Calculated properties

Compound & Symmetry & Case & Functional & Remark & Surface formation energy [J/m2] \\
\hline
(001) Zr6Mn7 surface & C2/m & - & r²SCAN & - & 1.89 \\
(100) Ga7BSe20 surface & Cm & - & r2SCAN+rVV10 & perhaps lowered by a distortion & 0.19 \\
(11-20) ordered BiSbTe1.5Se1.5 surface & R3m & - & r2SCAN+rVV10 & - & 0.51 \\
(001) KTi2As2O surface & P4/mmm & - & r²SCAN & - & 0.34 \\
(0001) Mg6Al7 surface & R-3m & - & r²SCAN & - & 0.76 \\
(0001) Hf3Co8Ga surface & R3m & - & r²SCAN & - & 2.06 \\
(221) Ti2MoGe2 surface & P4/mbm & - & r²SCAN & - & 1.89 \\
KMgAs & P4/nmm & (001) surface & r²SCAN & - & 0.17 \\
Ta6C3N & R3 & (01-15) surface & r²SCAN & - & 3.06 \\
(20-21) dhcp La surface & P6_3/mmc & - & r2SCAN+rVV10 & - & 0.94 \\
(110) YFe3Al2 surface & Cmmm & - & r²SCAN & - & 1.64 \\
(110) Ba7MgMn4Fe4O24 surface & Cm & - & r²SCAN & - & 1.02 \\
CePt2Au3 & Imm2 & (010) surface & r²SCAN & - & 1.26 \\
HfOsSb & F-43m & (111) surface & r²SCAN & - & 1.46 \\
(11-20) Cu4Al3 surface & R-3 & - & r²SCAN & - & 1.34 \\
(102) Sm4Cu5P7 surface & I-42m & - & r²SCAN & - & 0.88 \\
Y2Co17 & R-3m & (10-10) surface & r²SCAN & - & 2.23 \\
(010) Ba15MnO4F24 surface & Cm & - & r²SCAN & - & 0.42 \\
(013) Y3CuSn2 surface & Pnma & - & r2SCAN+rVV10 & - & 1.18 \\
Ga3Ir(NO2)4(NO3)16 & P1 & (100) surface & r²SCAN & perhaps lowered by a distortion & 0.08 \\
(112) Pt7SnSi2 surface & I4/mmm & - & r²SCAN & - & 1.64 \\
(150) SrPtSi2 surface & Cmcm & - & r2SCAN+rVV10 & - & 1.16 \\
(10-1) Ba2Cu2Cd2S5 surface & C2/m & - & r²SCAN & - & 0.42 \\
Ca2NdNbO6 & Pc & (111) surface & r²SCAN & - & 1.20 \\
(21-30) CaAcIn surface & P6_3/mmc & - & PBEsol & - & 0.88 \\
(010) Ag2MgSiSe4 surface & Pc & - & r²SCAN & - & 0.26 \\
chalcopyrite CdSnP2 & I-42d & (100) surface & r2SCAN+rVV10 & - & 0.85 \\
LaMg4Cu2 & P42/mnm & (301) surface & r²SCAN & - & 1.00 \\
(10-10) CsSbF6 surface & R-3 & - & r²SCAN & - & 0.13 \\
(211) CaIn surface & Pm-3m & - & r²SCAN & - & 0.74 \\
(201) Nb36OsSi23 surface & Pmm2 & - & r²SCAN & - & 2.42 \\
(121) Ti2GeO6 surface & Ibam & - & r2SCAN+rVV10 & - & 0.93 \\